First-principles data

Sr3Mn2O8 [R-3m] / PET-OMat-S (machine-learned potential) / shear modulus (VRH average): 32.22 GPa / aggregate Young's modulus Y (VRH): 85.00 GPa / c11: 111.7 GPa / c12: 51.39 GPa / c13: 55.29 GPa / c33: 171.9 GPa
RuNi3Si2 [P-3m1] / PET-OMat-S (machine-learned potential) / shear modulus (VRH average): 66.58 GPa / aggregate Young's modulus Y (VRH): 181.6 GPa / c11: 370.0 GPa / c12: 203.4 GPa / c13: 130.5 GPa / c33: 339.5 GPa
CoNi3Cu2Sn6 [P-3m1] / MACE-MPA-0 (machine-learned potential) / shear modulus (VRH average): 38.11 GPa / aggregate Young's modulus Y (VRH): 100.8 GPa / c11: 136.0 GPa / c12: 84.32 GPa / c13: 63.06 GPa / c33: 156.2 GPa
TaZr2MoB8 [Pmmm] / PET-OMat-S (machine-learned potential) / shear modulus (VRH average): 203.3 GPa / aggregate Young's modulus Y (VRH): 482.6 GPa / Poisson's ratio (Hill): 0.187 / longitudinal sound speed in the polycrystalline material: 8.198 km s⁻¹ / transverse elastic wave velocity in the polycrystal: 5.087 km s⁻¹ / Debye characteristic temperature from elastic data: 785.2 K
CaSnO2 [P4mm] / r²SCAN / shear modulus (VRH average): 13.54 GPa / aggregate Young's modulus Y (VRH): 36.22 GPa / c11: 86.63 GPa / c12: 77.03 GPa / c13: 17.44 GPa
InGa4AlN6 [P3m1] / PET-MAD-S 1.6 (machine-learned potential) / shear modulus (VRH average): 97.59 GPa / aggregate Young's modulus Y (VRH): 248.4 GPa / c11: 323.6 GPa / c12: 122.3 GPa / c13: 94.31 GPa / c33: 372.9 GPa
BiNbN2Cl2 [Cmmm] / SevenNet-l3i5 (machine-learned potential) / shear modulus (VRH average): 39.37 GPa / aggregate Young's modulus Y (VRH): 104.5 GPa
ordered ZnS0.25Se0.5Te0.25 [Pm] / PET-MAD-S 1.6 (machine-learned potential) / shear modulus (VRH average): 28.13 GPa / aggregate Young's modulus Y (VRH): 72.85 GPa
Hf2CrN3 [C2/m], C2/m order / MACE-MPA-0 (machine-learned potential) / shear modulus (VRH average): 87.79 GPa / aggregate Young's modulus Y (VRH): 230.8 GPa / highest Gamma-point phonon wavenumber of the calculated cell: 525.1 cm-1 / configurational energy (C2/c ordering taken as zero): 22.99 meV per atom / Poisson's ratio (Hill): 0.314 / longitudinal sound speed in the polycrystalline material: 5.269 km s⁻¹
W4Ag [I4/mmm] / PET-OMat-S (machine-learned potential) / shear modulus (VRH average): 74.93 GPa / aggregate Young's modulus Y (VRH): 201.3 GPa / c11: 319.7 GPa / c12: 177.8 GPa / c13: 189.1 GPa / c33: 220.8 GPa
Sc2InYN4 [Cmmm] / SevenNet-0 (machine-learned potential) / shear modulus (VRH average): 78.93 GPa / aggregate Young's modulus Y (VRH): 206.4 GPa
Zr3CN2 [C2/m] / PET-OMAD-S (machine-learned potential) / shear modulus (VRH average): 143.6 GPa / aggregate Young's modulus Y (VRH): 357.0 GPa / Poisson's ratio (Hill): 0.243 / longitudinal sound speed in the polycrystalline material: 7.679 km s⁻¹ / transverse elastic wave velocity in the polycrystal: 4.473 km s⁻¹ / Debye characteristic temperature from elastic data: 643.5 K